Q: What does r2SCAN+rVV10 give for a 3-atom Pd cluster on graphene (lowest heaped or upright form)?
A: The d_min(Pd-Pd) in the cluster is 2.52 Å, the shortest distance to a surface C atom is 2.24 Å, the net Bader charge of the cluster is 0.18 e, the m_s of the cluster (Hirshfeld, net) is 1.9 μ_B and the metal–support adhesion energy of the whole cluster, with the free cluster held in its adsorbed shape (positive if bound) is 1.61 eV.

Q: What does r2SCAN+rVV10 give for a cluster of 4 Pd atoms on the bare (0001) surface of α-Al2O3 (most stable of the structures adsorbed flat) (remark: the flat form isn't level)?
A: The d_min(Pd-Pd) in the cluster is 2.48 Å, the shortest distance to a surface O atom is 2.18 Å, the net Bader charge of the cluster is -0.31 e, the m_s of the cluster (Hirshfeld, net) is 0.1 μ_B and the metal–support adhesion energy of the whole cluster, with the free cluster held in its adsorbed shape (positive if bound) is 4.13 eV.

Q: What does r2SCAN+rVV10 give for Pd_4 cluster on 1L-MoS2 (energetically preferred 3D or upright adsorption geometry)?
A: The d_min(Pd-Pd) in the cluster is 2.62 Å, the shortest distance to a surface S atom is 2.25 Å, the net Bader charge of the cluster is 0.38 e, the m_s of the cluster (Hirshfeld, net) is 0.0 μ_B and the metal–support adhesion energy of the whole cluster, with the free cluster held in its adsorbed shape (positive if bound) is 4.58 eV.

Task: estimate the DFT-PBEsol result for a cluster of 6 Pd atoms on adsorbate-free tetragonal W2N(001) isostructural with β-Mo2N (energetically preferred 3D or upright adsorption geometry) (remark: the surface is metastable, as it has a lower form).
Answer: d_min(Pd-Pd) in the cluster 2.53 Å, shortest distance to a surface N atom 2.13 Å, net Bader charge of the cluster -1.85 e, m_s of the cluster (Hirshfeld, net) 0.0 μ_B and metal–support adhesion energy of the whole cluster, with the free cluster held in its adsorbed shape (positive if bound) 16.44 eV

Q: What does DFT-PBEsol give for a cluster of 6 Pd atoms on the clean β-Mo2N(001) surface (most stable of the structures adsorbed flat)?
A: The d_min(Pd-Pd) in the cluster is 2.64 Å, the shortest distance to a surface N atom is 2.18 Å, the net Bader charge of the cluster is -2.03 e, the m_s of the cluster (Hirshfeld, net) is 0.0 μ_B and the metal–support adhesion energy of the whole cluster, with the free cluster held in its adsorbed shape (positive if bound) is 17.84 eV.

Task: estimate the r2SCAN+rVV10 result for Pd_5 cluster on the clean W-terminated WC(0001) surface (energetically preferred 3D or upright adsorption geometry).
Answer: d_min(Pd-Pd) in the cluster 2.58 Å, shortest distance to a surface W atom 2.58 Å, net Bader charge of the cluster -2.05 e, m_s of the cluster (Hirshfeld, net) 0.0 μ_B and metal–support adhesion energy of the whole cluster, with the free cluster held in its adsorbed shape (positive if bound) 14.17 eV

Q: What does r2SCAN+rVV10 give for palladium cluster containing 3 atoms, supported on molybdenum(110) (most stable of the structures adsorbed flat)?
A: The d_min(Pd-Pd) in the cluster is 2.79 Å, the shortest distance to a surface Mo atom is 2.54 Å, the net Bader charge of the cluster is -1.57 e, the m_s of the cluster (Hirshfeld, net) is 0.0 μ_B and the metal–support adhesion energy of the whole cluster, with the free cluster held in its adsorbed shape (positive if bound) is 12.40 eV.

Task: estimate the r2SCAN+rVV10 result for palladium cluster (n = 3) on a bare AlN(10-10) substrate (energetically preferred 3D or upright adsorption geometry).
Answer: d_min(Pd-Pd) in the cluster 2.54 Å, shortest distance to a surface N atom 2.13 Å, net Bader charge of the cluster -0.50 e, m_s of the cluster (Hirshfeld, net) 1.7 μ_B and metal–support adhesion energy of the whole cluster, with the free cluster held in its adsorbed shape (positive if bound) 4.59 eV

Q: What does r2SCAN+rVV10 give for a 2-atom Pd cluster on Ta(110) (lowest flat-lying form)?
A: The d_min(Pd-Pd) in the cluster is 2.90 Å, the shortest distance to a surface Ta atom is 2.56 Å, the net Bader charge of the cluster is -1.49 e, the m_s of the cluster (Hirshfeld, net) is 0.0 μ_B and the metal–support adhesion energy of the whole cluster, with the free cluster held in its adsorbed shape (positive if bound) is 9.89 eV.

Task: estimate the r2SCAN+rVV10 result for palladium cluster containing 2 atoms, supported on tungsten(110) (most stable of the structures adsorbed flat).
Answer: d_min(Pd-Pd) in the cluster 2.87 Å, shortest distance to a surface W atom 2.55 Å, net Bader charge of the cluster -1.03 e, m_s of the cluster (Hirshfeld, net) 0.0 μ_B and metal–support adhesion energy of the whole cluster, with the free cluster held in its adsorbed shape (positive if bound) 9.07 eV

Task: estimate the r2SCAN+rVV10 result for palladium cluster containing 5 atoms, supported on copper(100) (energetically preferred 3D or upright adsorption geometry).
Answer: d_min(Pd-Pd) in the cluster 2.65 Å, shortest distance to a surface Cu atom 2.46 Å, net Bader charge of the cluster -0.86 e, m_s of the cluster (Hirshfeld, net) 0.0 μ_B and metal–support adhesion energy of the whole cluster, with the free cluster held in its adsorbed shape (positive if bound) 10.69 eV

Q: What does r2SCAN+rVV10 give for Pd_2/CH3–Si(111) (one CH3 on each top-layer Si atom) (most stable of the structures adsorbed flat) (remark: a lower flat form between the capping groups may have been missed; a lower structure may have been missed)?
A: The d_min(Pd-Pd) in the cluster is 2.60 Å, the shortest distance to a surface H atom is 1.82 Å, the net Bader charge of the cluster is 0.00 e, the m_s of the cluster (Hirshfeld, net) is 0.0 μ_B and the metal–support adhesion energy of the whole cluster, with the free cluster held in its adsorbed shape (positive if bound) is 1.38 eV.

Task: estimate the RPBE result for palladium cluster containing 2 atoms, supported on cobalt(0001) (most stable of the structures adsorbed flat).
Answer: d_min(Pd-Pd) in the cluster 2.77 Å, shortest distance to a surface Co atom 2.49 Å, net Bader charge of the cluster -0.44 e, m_s of the cluster (Hirshfeld, net) 0.6 μ_B and metal–support adhesion energy of the whole cluster, with the free cluster held in its adsorbed shape (positive if bound) 5.01 eV